Calculated properties

Formula, Space group, System, Method, Remark, IP [eV]
(100) PuBaO3 surface, Pnma, "top layer 2 O, then BaO, from the bulk band edges", HSE06, -, 5.12
Sr2TmSbO6, P21/c, "(10-1) surface, ending in O over O and O, from the bulk band edges", HSE06, 4f levels left out, 7.21
CuSb2F12, P-1, "(010) surface, ending in half a plane of Cu over 6 F, from the bulk band edges", HSE06, -, 11.35
(310) AuK2Sb surface, Cmcm, "top layer a half layer of K, then Sb, a half layer of K and 2 Au, from the bulk band edges", r²SCAN+rVV10, -, 2.21
2H-AgFeO2, P63/mmc, "(11-20) surface, ending in half a plane of AgFeO2 over AgFeO2, from the bulk band edges", HSE06, -, 5.88
beta-AgVO3, Cm, "(100) surface, ending in half a plane of Ag over O and O, from the bulk band edges", HSE06, -, 7.28
(101) MgKP surface, P4/nmm, "top layer K, then Mg, from the bulk band edges", HSE06, -, 3.04
(10-10) CrYTeO6 surface, P-31c, "top layer Cr (out of CrTe), then a half layer of O, a half layer of O, Te (out of CrTe) and Y2O4, from the bulk band edges", r²SCAN+U, -, 5.85
(100) MoY2O6 surface, P4_2/mnm, "top layer O, then 2 O, from the bulk band edges", r²SCAN, -, 7.51
(010) HgCu2SiTe2Se2 surface, Fmm2, "top layer a half layer of Cu, then Te, from the bulk band edges", r²SCAN+rVV10, -, 5.24
(10-11) NiF3 surface, R-3, "top layer F, then Ni, from the bulk band edges", r²SCAN+U, "The electron affinity lies outside the usual range, so it may be wrong", 9.81
(001) YLaS3 surface, P2_1/m, "top layer La, then S, from the bulk band edges", r²SCAN, -, 4.81
Ti2Pt2GaBi, I-42d, "(112) surface, ending in half a plane of Ti over Ti and Pt, from the bulk band edges", r²SCAN, -, 3.71
(101) BaKPO4 surface, Pnma, "top layer 2 O, then K, from the bulk band edges", r²SCAN, -, 5.87
(100) Fe3Sr2O3Se2 surface, Pbam, "top layer O, then Fe and SrSe, from the bulk band edges", HSE06, -, 5.00
Ba3Zr2O7, I4/mmm, "(001) surface, ending in O over Ba, from the bulk band edges", r²SCAN, -, 4.05
(10-10) MnNa6O4 surface, P6_3mc, "top layer Na, then 2 Na, from the bulk band edges", HSE06, -, 2.18
CuTe2I, P21/c, "(001) surface, ending in I over 2 Te, from the bulk band edges", HSE06, -, 5.75
(111) monoclinic BiBaO3 surface, C2/m, "top layer O, then O and O, from the bulk band edges", r²SCAN, -, 4.75
KZnAs, P63/mmc, "(11-20) surface, ending in KZnAs over KZnAs, from the bulk band edges", r²SCAN+rVV10, -, 3.77
(10-10) SbB2O4F surface, P3_2, "top layer O, then SbF, from the bulk band edges", r²SCAN, -, 7.43
(111) TiCr2La2BaO9 surface, Cmmm, "top layer O (out of BaTiO), then a half layer of O, LaCr (out of LaCrO) and 2 O, from the bulk band edges", r²SCAN+U, -, 5.21
hexagonal Na3P, P63/mmc, "(10-10) surface, ending in half a plane of Na over Na2P, from the bulk band edges", r²SCAN, -, 2.74
(10-2) TiInCoS3 surface, P2_1/m, "top layer S (out of TiS), then Ti (out of TiS) and InS, from the bulk band edges", HSE06, -, 5.51